DFT results

| crystal | case | method | remark | result |
|---|---|---|---|---|
| TS2 (Si–O bond cleavage, SiO2 model cluster SiF3-OSi(OH)2F, aqueous HF + H3O⁺ etchant) | 3 further explicit waters, etchant at 1 mol/L, its parts already together, associative path; at this point: Si-O forms | ωB97M-V/SMD//B3LYP-D4 | - | Wiberg bond order (WBO) of the silicon–oxygen bond to the leaving group 0.61; charge of the central Si in Knizia's intrinsic atomic orbital scheme 2.03 e; IAO charge q(O) of the leaving atom -1.03 e; Si-O Wiberg bond order (forming bond) 0.11 |
| third intermediate in the aqueous cleavage of the Si-O bond of SiF3-OSiH3 (a cluster model of SiO2) by OH⁻ | 3 further explicit waters, etchant at 1 mol/L, associative path; at this point: adduct | ωB97M-V/SMD//B3LYP-D4 | - | Wiberg bond order (WBO) of the silicon–oxygen bond to the leaving group 0.31; charge of the central Si in Knizia's intrinsic atomic orbital scheme 1.94 e; IAO charge q(O) of the leaving atom -0.84 e |
| fourth transition state in the aqueous cleavage of the Si-O bond of Si(OH)F2-OSiH3 (a cluster model of SiO2) by two HF | 3 further explicit waters, etchant at 1 mol/L, its parts already together, associative path; at this point: Si-F forms and H transfer | ωB97M-V/SMD//B3LYP-D4 | - | Wiberg bond order (WBO) of the silicon–oxygen bond to the leaving group 0.65; charge of the central Si in Knizia's intrinsic atomic orbital scheme 1.99 e; IAO charge q(O) of the leaving atom -1.04 e; Si-F Wiberg bond order (forming bond) 0.18 |
| first transition state in the aqueous cleavage of the Si-O bond of SiF3-OSi(OH)3 (a cluster model of SiO2) by two HF | 3 further explicit waters, etchant at 1 mol/L, its parts already together, associative path; at this point: Si-F forms and H transfer | ωB97M-V/SMD//B3LYP-D4 | - | Wiberg bond order (WBO) of the silicon–oxygen bond to the leaving group 0.76; charge of the central Si in Knizia's intrinsic atomic orbital scheme 2.10 e; IAO charge q(O) of the leaving atom -1.02 e; Si-F Wiberg bond order (forming bond) 0.17 |
| second transition state for Si–O bond cleavage by aqueous F⁻ in the SiO2 cluster model Si(OSiH3)F2-OSiH3 | 3 further explicit waters, etchant at 1 mol/L, associative path; at this point: Si-O forms | ωB97M-V/SMD//B3LYP-D4 | - | Wiberg bond order (WBO) of the silicon–oxygen bond to the leaving group 0.65; charge of the central Si in Knizia's intrinsic atomic orbital scheme 1.97 e; IAO charge q(O) of the leaving atom -1.03 e; Si-O Wiberg bond order (forming bond) 0.09 |
| first transition state in the aqueous cleavage of the Si-O bond of Si(OSiH3)2(SiH3)-OSiH3 (a cluster model of silicon's native oxide) by HF with H3O⁺ | 3 further explicit waters, etchant at 1 mol/L, its parts already together, associative path; at this point: Si-F forms and 3 H transfers | ωB97M-V/SMD//B3LYP-D4 | - | Wiberg bond order (WBO) of the silicon–oxygen bond to the leaving group 0.71; charge of the central Si in Knizia's intrinsic atomic orbital scheme 1.50 e; IAO charge q(O) of the leaving atom -1.00 e; Si-F Wiberg bond order (forming bond) 0.38 |
| fourth transition state in the aqueous cleavage of the Si-O bond of SiF3-OB(OH)3⁻ (a cluster model of borosilicate glass) by OH⁻ | 3 further explicit waters, etchant at 1 mol/L, associative path; at this point: Si-O breaks | ωB97M-V/SMD//B3LYP-D4 | continuum solvation is poor at so high a charge | Wiberg bond order (WBO) of the silicon–oxygen bond to the leaving group 0.14; charge of the central Si in Knizia's intrinsic atomic orbital scheme 1.96 e; IAO charge q(O) of the leaving atom -0.79 e |
| first TS on the Si–O cleavage pathway for attack of HF together with H3O⁺ on the SiO2 model cluster Si(OSiH3)3-OH in water | 3 further explicit waters, etchant at 1 mol/L, its parts already together, associative path; at this point: Si-F forms and 2 H transfers | ωB97M-V/SMD//B3LYP-D4 | - | Wiberg bond order (WBO) of the silicon–oxygen bond to the leaving group 0.71; charge of the central Si in Knizia's intrinsic atomic orbital scheme 1.90 e; IAO charge q(O) of the leaving atom -0.87 e; Si-F Wiberg bond order (forming bond) 0.21 |
| second transition state in the aqueous cleavage of the Si-O bond of Si(OSiH3)2(CH3)-OSiH3 (a cluster model of a low-k organosilicate) by NH2O⁻ | 3 further explicit waters, etchant at 1 mol/L, associative path; at this point: Si-O breaks | ωB97M-V/SMD//B3LYP-D4 | - | Wiberg bond order (WBO) of the silicon–oxygen bond to the leaving group 0.18; charge of the central Si in Knizia's intrinsic atomic orbital scheme 1.77 e; IAO charge q(O) of the leaving atom -1.03 e |
| first intermediate in the aqueous cleavage of the Si-O bond of Si(OH)F2-OSiH3 (a cluster model of SiO2) by HF2⁻ with NH4⁺ | 3 further explicit waters, etchant at 1 mol/L, its parts already together, associative path; at this point: adduct | ωB97M-V/SMD//B3LYP-D4 | - | Wiberg bond order (WBO) of the silicon–oxygen bond to the leaving group 0.66; charge of the central Si in Knizia's intrinsic atomic orbital scheme 2.00 e; IAO charge q(O) of the leaving atom -1.02 e |
| second reaction intermediate of Si-O bond breaking in the wet etching of SiO2 by aqueous HF2⁻ (cluster model Si(OSiH3)F2-OSiH3) | 3 further explicit waters, etchant at 1 mol/L, associative path; at this point: adduct | ωB97M-V/SMD//B3LYP-D4 | - | Wiberg bond order (WBO) of the silicon–oxygen bond to the leaving group 0.55; charge of the central Si in Knizia's intrinsic atomic orbital scheme 1.97 e; IAO charge q(O) of the leaving atom -1.01 e |
| the second transition state in the aqueous cleavage of the Si-O bond of Si(OH)3-OHf(OH)3 (a cluster model of a silicate of Hf) by HF with H3O⁺ | 3 further explicit waters, etchant at 1 mol/L, its parts already together, associative path; at this point: 2 H transfers | ωB97M-V/SMD//B3LYP-D4 | - | Wiberg bond order (WBO) of the silicon–oxygen bond to the leaving group 0.54; charge of the central Si in Knizia's intrinsic atomic orbital scheme 1.90 e; IAO charge q(O) of the leaving atom -0.90 e |